Calculated properties

Formula  Space group  System  Functional  Remark  Result
hexagonal Hf  P6₃/mmc, no. 194  substitutional Fe solute on the Hf site at the (0001) deformation fault (I2)  DFT-r2SCAN  this method missed its lab check  Δγ per 1% of sites (dilute random solution estimate) -13.1 mJ/m²
InGaZnO₄ (amorphous, low density, 4.75 g/cm³)  -  Ga atom (bonded to 4 O; 1.93 Å from the defect) at an O vacancy holding one H (charge +1; as H on metal; the missing O was bonded to 2 In and 1 Ga; nearest metals Ga at 1.9 Å, In at 2.4 Å, In at 2.9 Å, Zn at 3.3 Å and Zn at 4.0 Å)  DFT-r2SCAN  not checked against measurements; a learned potential made the glass; without the cell's charged background, about 0.2 eV higher per unit of positive charge; with the core hole its sign may differ  initial-state Ga 1s binding energy relative to the average for gallium in the defect-free film 0.12 eV; initial-state Ga 1s core-level binding energy shift relative to the same atom in the defect-free structure -0.22 eV
aqueous oxidation of the Si-P bond of SiH2(OH)-PH2 (a cluster model of phosphorus-doped silicon) by peracetic acid  -  3 further explicit waters, etchant at 1 mol/L, multistep oxidation  LC-ωPBE-D3(BJ)/SMD//B3LYP-D4  this method missed its lab check  relative Gibbs energy of the pre-reactive complex (25 °C, separated reactants as zero) 16.8 kJ mol⁻¹; Gibbs energy of the first transition state relative to the separated reactants (P-O forms and O-O breaks, 25 °C) 110.4 kJ/mol; Gibbs energy of the first intermediate relative to the separated reactants (with the bond whole after the oxidant has split, 25 °C) -300.4 kJ/mol; ΔG_TS2 relative to the free reactants (Si-O bond forming, T = 25 °C) -282.2 kJ mol⁻¹; Gibbs energy of the second intermediate relative to the separated reactants (adduct after the oxidant has split, 25 °C) -336.0 kJ/mol; Gibbs energy of the third intermediate relative to the separated reactants (with the bond whole after the oxidant has split, 25 °C) -316.0 kJ/mol
3R-MoS₂  R3m, no. 160  Zr dopant on a Mo site (Zr_Mo)  r2SCAN+rVV10  the spin is unsure  no. of unpaired e⁻ (charge -1) 1; no. of unpaired e⁻ (charge -2) 0.0; local magnetic moment on the Zr atom in charge state -1, within its PAW sphere 0.07 μB
hexagonal MoP  P-6m2, no. 187  freestanding 1.11 nm (0001) film, 7 atomic layers, both faces Mo-terminated  RPBE on rescaled r2SCAN geometries  -  g(E_F), electronic density of states per atom at the Fermi level 0.925 states/(eV atom)
single gas-phase pair of neutral Ar and Ta atoms  -  lowest electronic state found, head-on collision, by centre-of-mass energy  scalar-relativistic CCSD(T)  not checked against measurements  apsis of the collision at 300 eV 0.834 Å; apsis of the collision at 1000 eV 0.595 Å
wurtzite GaN alloyed with B at 16.7% of the cation sites  -  (0001) film at +2% biaxial strain, one quasi-random Ga40B8N48 cell, single domain  DFT-PBEsol  the same calculation in r2SCAN+rVV10 missed its lab check  clamped-film piezoelectric coefficient d33,f along the film normal 2.50 pm/V
Si–N bond cleavage in SiF₃-N(SiH₃)₂ (silicon nitride cluster model) via acid hydrolysis with aqueous H₃O⁺  -  3 further explicit waters, etchant at 1 mol/L, associative path  PBE0-D3(BJ)/SMD//B3LYP-D4  this method missed its lab check; ωB97M-V's Si-N barriers are far below those from measured etch rates  free energy of activation ΔG_act (25 °C, max. rise from reactants or any prior minimum) 66.2 kJ mol⁻¹; log10 of the Eyring rate constant per bond (s⁻¹) at 25 °C and 1 M etchant 1.2
monoclinic Ga₂O₃  -  C dopant on an O site (C_O), on the O site with 3 Ga neighbours at a mean 1.91 Å, net spin 0 μB at charge +2 and 1 μB at charge +1, in a metastable form at charge +1  HISS  one charge is never the lowest (negative U); the host also self-traps holes; such barriers missed their lab check, and real ones can be far lower  classical hole trapping barrier from configuration-coordinate potential energy curves, defect charge +1 before capture 0.68 eV; Marcus barrier for hole capture in charge state +1 0.70 eV
amorphous indium-zinc oxide (1:2 In:Zn)  -  O atom (neighbours Zn at 1.95 Å (which has 4 O), In at 2.02 Å (5 O), In at 2.04 Å (4 O); 2.39 Å from the defect) at an O vacancy (charge +2; the missing O was bonded to 3 In and 1 Zn; nearest metals In at 2.3 Å, Zn at 2.5 Å, In at 2.7 Å, In at 3.2 Å and In at 3.3 Å)  DFT-r2SCAN  not checked against measurements; a learned potential made the glass; without the cell's charged background, about 0.2 eV higher per unit of positive charge; with the core hole its sign may differ  initial-state O 1s binding energy relative to the average for oxygen in the defect-free film 0.18 eV; initial-state O 1s core-level binding energy shift relative to the same atom in the defect-free structure 0.64 eV
electron-induced loss of a singly charged chlorine cation from gas-phase RuCl(CO) leaving neutral Ru(CO) and 2 free electrons  -  -  PBE0-D3(BJ)//ωB97X-D3(BJ)  not checked against measurements; a ground state's spin is unsure  thermodynamic threshold (T = 0 K) 16.57 eV
the gas-phase dissociative electron attachment e⁻ + ScBr2(NH2) → ScBr(NH2) + Br⁻  -  -  PBE0-D3(BJ)//ωB97X-D3(BJ)  not checked against measurements  thermodynamic threshold (T = 0 K) 1.41 eV
a free-standing (-111) film of 6 cation layers cut from monoclinic (P21/c) Hf0.5Zr0.5O2  -  Hf and Zr in alternate planes, bare, doped with 1 Ge for Hf per 44 Å² cell, dopants in the outermost cation layer  r2SCAN+rVV10  this method missed its lab check  segregation energy from the film's middle (negative if favorable) -0.724 eV per Ge
Cl_O defect in a-In-Zn-O (In/Zn = 5/1)  -  Fermi level at the conduction band minimum, against ½Cl2 and ½O2  DFT-HSE06  a learned potential made the glass; not checked against measurements; the sites that gave a value needn't be typical; some sites trap no further electrons; some of its traps are shallow in r2SCAN, and may ionise in a larger cell  SD of E_form over sites (charge state -1) 0.54 eV
V_O defect in the interface region of a-ZrO₂ on a-Al₂O₃  -  4.2 Å into the amorphous Al2O3 from interface 2, at a site bonded to 3 Al  DFT-r2SCAN  one site in one model; shallow levels aren't counted; includes a wider rearrangement of the stack; a lower structure may be missing  most stable defect charge state with the Fermi energy at the amorphous ZrO₂ valence-band edge 2 e; charge state of lowest formation energy at the conduction band minimum of amorphous ZrO₂ 0.00 e
single gas-phase pair of neutral Pd and Cd atoms  -  lowest electronic state found, positive if the Cd end is positive  scalar-relativistic r2SCAN  -  electric dipole moment μ(r = 1.4 Å) -0.27 D; electric dipole moment μ(r = 1.5 Å) -0.38 D; electric dipole moment μ(r = 1.6 Å) -0.27 D; electric dipole moment μ(r = 1.8 Å) 0.02 D; electric dipole moment μ(r = 2 Å) 0.17 D; electric dipole moment μ(r = 2.2 Å) 0.24 D